First-principles data

At the r²SCAN+rVV10 level, H2 adsorbed on SiOCH-like methylated a-SiO2 (2.8 Si-CH3/nm², 1.4 OH/nm²) after WF6 has reacted with surface O-H to give surface O-WF5 and release HF (1.45 nm² periodic slab model) (remark: not checked against measurements; one patch of a glass that a learned potential made; the slab may have a lower form) shows an adsorption energy of the intact molecule, negative when bound of -0.08 eV.
According to HSE06-D3(BJ)//r²SCAN+rVV10, tetrakis(dimethylamido)hafnium adsorbed on a full inhibitor layer of CF3COOH (bound by CF3COOH + NH2* → C2O2F3* + NH3; 3.4 per nm²) on amorphous Si3N4 with surface densities of 4.3 NH2 and 4.3 NH per nm² (1.16 nm² periodic slab model) (remark: not checked against measurements; one patch of a glass that a learned potential made; the slab has a lower form) has an adsorption energy of the intact molecule, negative when bound of -0.59 eV.
According to HSE06-D3(BJ)//r²SCAN+rVV10, H2O adsorbed on a full inhibitor layer of 3-hexyne (bound by hexyne + H* → C6H11*; 2.8 per nm²) on Cu2O(100) with 5.6 bridging OH/nm² (model of native copper oxide) (1.43 nm² periodic slab model) (remark: r2SCAN+rVV10 missed its lab check on layers' densities and losses) has an adsorption energy of the intact molecule, negative when bound of -0.49 eV.
According to r²SCAN+rVV10, bis(ethylcyclopentadienyl)ruthenium adsorbed on a full inhibitor layer of aniline (bound by aniline + OH* → C6H6N* + H2O; 4.5 per nm²), less one molecule per cell, on non-crystalline Al2O3 with 7.2 surface OH groups per square nanometer (1.11 nm² periodic slab model) (remark: not checked against measurements; crowded by its periodic images; one patch of a glass that a learned potential made; the slab has a lower form) has an adsorption energy of the intact molecule, negative when bound of -0.73 eV.
According to r²SCAN+rVV10, HfCl4 adsorbed on a full inhibitor layer of benzaldehyde (bound by benzaldehyde → C7H5O* + ½ H2; 2.0 per nm²), less one molecule per cell, on bare W(110) slab (1.48 nm² periodic slab model) (remark: not checked against measurements) has an adsorption energy of the intact molecule, negative when bound of -2.98 eV.
At the optB88-vdW//r²SCAN+rVV10 level, tricarbonyl(trimethylenemethane)ruthenium adsorbed on a full inhibitor layer of acetic acid (bound by AcOH + OH* → C2H3O2* + H2O; 3.9 per nm²) on amorphous Ta2O5 with 4.7 OH per nm² (1.27 nm² cell) (remark: not checked against measurements; one patch of a glass that a learned potential made; the slab has a lower form) shows an adsorption energy of the intact molecule, negative when bound of -1.02 eV.
At the r²SCAN+rVV10 level, 1,3-diisopropylimidazol-2-ylidene adsorbed on bare Cu(111) slab (1.48 nm² periodic slab model) shows an adsorption energy of the intact molecule, negative when bound of -2.29 eV.
At the r²SCAN+rVV10 level, bis(tert-butylimido)bis(dimethylamido)molybdenum adsorbed on a full inhibitor layer of (dimethylamino)trimethylsilane (bound by SiMe3(NMe2) → SiC5H14N* + ½ H2; 2.0 per nm²) on bare Mo(110) slab (1.54 nm² periodic slab model) (remark: not checked against measurements; includes a rearrangement of the surface; the inhibitors move aside, over an unknown barrier) shows an adsorption energy of the intact molecule, negative when bound of -1.30 eV.
According to rev-vdW-DF2//r²SCAN+rVV10, RuO4 adsorbed on a full inhibitor layer of thiophene (bound by thiophene → C4H3S* + ½ H2; 3.9 per nm²), less one molecule per cell, on clean TiN(100) surface (1.78 nm² periodic slab model) (remark: not checked against measurements; its electronic state is in doubt) has an adsorption energy of the intact molecule, negative when bound of -3.99 eV.
At the rev-vdW-DF2//r²SCAN+rVV10 level, bis(ethylcyclopentadienyl)ruthenium adsorbed on a full inhibitor layer of butanethiol (bound by BuSH + OH* → C4H9S* + H2O; 3.0 per nm²) on hydroxylated monoclinic ZrO2(-111), with 4.5 bridging OH per nm² (1.33 nm² cell) (remark: not checked against measurements) shows an adsorption energy of the intact molecule, negative when bound of -0.75 eV.
At the r²SCAN+rVV10 level, trimethylindium adsorbed on non-crystalline HfO2 with 6.7 surface OH groups per square nanometer (1.19 nm² periodic slab model) (remark: not checked against measurements; one patch of a glass that a learned potential made) shows an adsorption energy of the intact molecule, negative when bound of -1.26 eV.
According to optB88-vdW//r²SCAN+rVV10, tetrakis(dimethylamido)hafnium adsorbed on a full inhibitor layer of acetylacetone (enol) (bound by Hacac → C5H7O2* + ½ H2; 2.7 per nm²) on bare Co(0001) slab (1.47 nm² periodic slab model) (remark: not checked against measurements) has an adsorption energy of the intact molecule, negative when bound of -0.90 eV.
At the r²SCAN+rVV10 level, tetrakis(tert-butoxo)hafnium adsorbed on a full inhibitor layer of ethanol (bound by EtOH → C2H5O* + ½ H2; 5.7 per nm²) on bare Ru(0001) slab (1.57 nm² periodic slab model) (remark: not checked against measurements) shows an adsorption energy of the intact molecule, negative when bound of -0.87 eV.
At the rev-vdW-DF2//r²SCAN+rVV10 level, methylsilane adsorbed on bare Si(100) slab with buckled Si–Si dimers in p(2×2) periodicity (1.18 nm² periodic slab model) (remark: this method missed its lab check on desorption) shows an adsorption energy of the intact molecule, negative when bound of -0.55 eV.
At the rev-vdW-DF2//r²SCAN+rVV10 level, (dimethylamino)trimethylsilane adsorbed on OH-terminated wz-CoO(0001), 5.7 bridge-bonded OH per nm², a model for cobalt's native oxide (1.40 nm² periodic slab model) (remark: not checked against measurements; this method nearly closes the oxide's gap) shows an adsorption energy of the intact molecule, negative when bound of -0.68 eV.
At the r²SCAN+rVV10 level, dimethylbis(methylcyclopentadienyl)hafnium adsorbed on amorphous WO3 with 4.1 OH per nm² (a model of tungsten's native oxide) (1.46 nm² cell) (remark: not checked against measurements; one patch of a glass that a learned potential made) shows an adsorption energy of the intact molecule, negative when bound of -1.00 eV.